Simulation summary

Q: What does GGA-PBE give for cubic perovskite BaRuO3 (space group Pm-3m)?
A: The spin polarization P close to the Fermi level is -7.56 %.

Q: What does GGA-PBEsol give for TiGa2 (space group P6/mmm) (remark: doubtful)?
A: The spin polarization P close to the Fermi level is 23.51 %.